DFT results

P on N's site beside a vacancy of N in free-standing monolayer h-BN by rev-vdW-DF2 → stable charge state at midgap Fermi level 0.00 e
perovskite SrTiO₃ with 1 Sr replaced by Na and 1 Ti by Ta in a supercell of 8 formula units, one fully relaxed SQS supercell, Cm symmetry, apc ≤ bpc ≤ cpc by PBEsol (remark: the same calculation in PBEsol on the r2SCAN+rVV10 structure missed its lab check) → ion-clamped dielectric constant in the a direction 5.94, b-axis optical permittivity 5.92, high-frequency dielectric constant along c 5.92
gaseous MoCl2F2 by ωB97M-V//ωB97X-D3(BJ) (remark: the singlet is spin-contaminated, so the true gap may be twice this) → ΔE(triplet → singlet) 34.8 kJ/mol
α-Al₂O₃, pair made of a substitutional Hf impurity at the Al site and a H interstitial, charge -1, spin 1/2, about C1 symmetry, nucleus: Al with 6 O at 1.83 to 1.98 Å, 3.66 Å from the atom with the most spin by r2SCAN on HSE06 geometries → ²⁷Al nuclear quadrupole coupling constant (NQCC) -3.07 MHz, net unpaired spin inside the atomic Voronoi polyhedron 0.004 electrons
hydroxylated (001) surface of monoclinic HfO₂ with 7.6 bridging OH groups per nm², band of the bend of OH bonded to two Hf (the 2nd highest in wavenumber of 3 such; 4 modes per cell), 1.1 nm² surface cell by HSE06-D3(BJ) (remark: not checked against measurements) → integrated IR absorption intensity per cell, polarised along the surface normal 79 km/mol
a-In–Ga–Zn–O with cation ratio In:Ga:Zn = 1:4:1, Ga atom (bonded to 5 O; 3.53 Å from the defect) at interstitial H (charge +1; as a hydroxyl; nearest metals Ga at 2.4 Å, Zn at 2.5 Å, In at 2.6 Å, In at 2.8 Å and Zn at 3.4 Å) by r²SCAN (remark: not checked against measurements; a learned potential made the glass; without the cell's charged background, about 0.2 eV higher per unit of positive charge; with the core hole its sign may differ) → initial-state Ga 1s core-level shift (CLS) from the mean Ga binding energy in the defect-free film -0.02 eV, defect-induced initial-state shift in the Ga 1s binding energy of the same atom 0.15 eV
lone F adatom on bare wurtzite ZnO(10-10) by transition-state theory on r2SCAN+rVV10 (remark: this method missed its lab check on barriers; may depend on the cell and k-mesh) → site-to-site jump frequency per path along the easiest direction at 25 °C 1.5e+06 s⁻¹, site-to-site jump frequency per path along the easiest direction at 100 °C 3.5e+07 s⁻¹, site-to-site jump frequency per path along the easiest direction at 250 °C 1.2e+09 s⁻¹, site-to-site jump frequency per path along the easiest direction at 400 °C 8.8e+09 s⁻¹
calcium-doped HfO₂ in the polar Pca2_1 phase, Ca on 6.25% of cation sites with compensating V_O on 3.12% of O sites, (001) epitaxial film, biaxial strain of +2%, alloy modelled by one Hf₃₀Ca₂O₆₂ SQS, spatially uniform switching by oxygen transit through the metal planes, via Pbcm by r2SCAN+rVV10 (remark: this method missed its lab check; real films switch at far lower fields) → theoretical intrinsic coercivity from the steepest slope of the polarization-reversal path, forward 18.1 MV/cm, intrinsic coercive field from max. dE/dP along the path, backward switching 18.2 MV/cm